Computed values

[HSE06] AlN, Be-Si pair (Be_Al–Si_Al), charge +1, spin 1/2, about Cs symmetry, nucleus: Al with 4 N at 1.87 to 1.89 Å, 1.89 Å from the atom with the most spin: quadrupole coupling eQVzz/h of ²⁷Al = 4.40 MHz, field-gradient asymmetry η = 0.03, net spin on the atom (in its Voronoi cell) = 0.000 electrons, net s spin on the atom (in its PAW sphere) = -0.003 electrons, net p spin on the atom (in its PAW sphere) = -0.005 electrons, net d spin on the atom (in its PAW sphere) = 0.004 electrons